cubic Zr₃Al (#221) / r²SCAN / formation energy: -0.31 eV per atom
WAlGe (P3212) / r2SCAN+rVV10 / formation energy: -0.09 eV per atom
K2PdF5 (P4/mmm) / r2SCAN+rVV10 / formation energy: -2.35 eV per atom
Ba12PtAu6 (R-3) / r²SCAN / formation energy: -0.62 eV per atom
YAlGe (Cmcm) / r²SCAN / formation energy: -0.72 eV per atom
TlAg16Al7B8O32 (I-4) / HSE / formation energy: -1.64 eV per atom
tetragonal Be₇Cd₈SnSi₁₆As₃₂ (#82) / r2SCANh / formation energy: -0.18 eV per atom
tetragonal Cu₈Ge (#139) / r2SCAN+rVV10 / formation energy: 0.00 eV per atom
tetragonal Sr₂AgZn₇ (#115) / r²SCAN / formation energy: -0.23 eV per atom
monoclinic HgAu₂Se₂ (#12) / optB86b-vdW / formation energy: -0.04 eV per atom
B20 OsSi / r2SCAN+rVV10 / formation energy: -0.37 eV per atom [experimental value: formation enthalpy = -0.338 eV/atom (298 K)]
Sc24Ge7N16S (P-6m2), no spin / r²SCAN / formation energy: -1.73 eV per atom